Calculated properties

PdPS [Pbcn] / r2SCAN+rVV10 / bulk modulus: 71 GPa
Ru₂Gd₂O₇ [No. 227], (110) slab / r²SCAN / surface energy: 1.41 J/m2
La2MoN3 [C2/m] / r²SCAN / volume: 15.9 Å³/atom
Zn₂MgSe₃ [No. 9] / a calculation of effective masses (r2SCAN on HSE06's structure, without spin-orbit coupling) / distance from the electrons' edge to the other spin's: 0.00 eV / electrons' distance to the next band at their edge: 1.26 eV / holes' least distance to the next band, among the states near their edge: 0.00 eV / hole mass in the lightest direction: 0.73 mₑ / hole mass in the heaviest direction: 0.97 mₑ / distance from the holes' edge to the other spin's: 0.00 eV
Cr₂MnO₄ [No. 227], (100) slab / r2SCAN+U+rVV10 / ionization potential: 4.89 eV
cubic perovskite SrFeO3 [Pm-3m], (100) surface / r²SCAN (remark: on the FeO2 side of (100), N next to Fe, H to O) / energy of NH3's fragments side by side in r2SCAN: -0.52 eV
B20 NiSi [P213], interstitial Fe / r²SCAN / volume that one added Fe atom takes up: 48.2 Å³ / change of the cell's net moment with one Fe atom added: 1.32 μB
TiPa₁₅N₁₆ [No. 229] / r²SCAN / formation energy: -1.76 eV/atom
Ta₂SrCs₂O₇ [No. 139] / r²SCAN / magnetic moment: 0.00 μB/atom
Mn₂Nb [No. 194] / r²SCAN / volume: 14.7 Å³/atom
stannite HgCu₂GeTe₄ [No. 121], (001) slab / r2SCAN+rVV10 / ionization potential: 4.78 eV
Al₂GaTe₃ [No. 12] / r²SCAN / density: 4.27 g/cm³ / energy above competing phases: -1 meV/atom / cohesive energy: 3.28 eV/atom
LaMgTl [P-62m], (11-21) surface / r²SCAN / adsorption energy of H by r2SCAN: -0.91 eV / adsorption energy of S by r2SCAN: -3.27 eV / adsorption energy of H less that of S by r2SCAN: 2.36 eV
Hf₂CN₄ [No. 164] / the study of doping limits (r2SCAN+rVV10, against HSE06's band edges) / n-type doping limit below the conduction-band bottom: 0.70 eV / p-type doping limit above the valence-band top: 0.61 eV
Ir₃Ru₄ [No. 166], (101̄4) slab / r²SCAN / work function: 5.05 eV
Bi(N3)3 [P-1], neutral N vacancy, N-rich / r²SCAN / formation energy: -0.62 eV
PdSe [No. 135], point defect Hᵢ / r2SCAN, against HSE06's band edges / formation energy of interstitial H⁺ at the valence-band top: 0.00 eV
CuTi₄N₂ [No. 63] / r²SCAN / density: 5.60 g/cm³ / energy above competing phases: 0 meV/atom / cohesive energy: 5.85 eV/atom / states at Fermi level: 0.49 per eV per atom
Bi4As2S3 [P-3m1] / HSE06 with spin-orbit coupling / excess of the least direct gap over the band gap by HSE06 with spin-orbit coupling: 0.20 eV / narrowing of HSE06's band gap by spin-orbit coupling: 0.83 eV
Cu6MgS6 [R-3m] / r²SCAN / formation energy: -0.47 eV/atom
iridarsenite (IrAs₂), (001) slab / r²SCAN / surface energy: 1.32 J/m2
Ba2Ti11O24 [P-1] / the study of doping limits (r2SCAN, against HSE06's band edges) / n-type doping limit below the conduction-band bottom: -0.14 eV
ordered Co₃Ge₀.₅Si₀.₅ [No. 123] / r²SCAN / largest atomic moment: 1.98 μB / magnetisation: 1.18 T / size of the spin polarisation at Fermi level: 29 % / lead of parallel spins over the best other order: 130 meV per magnetic atom
AlCdAsS [No. 160] / DD-r2SCANH with spin-orbit coupling / excess of the least direct gap over the band gap by DD-r2SCANH: 0.00 eV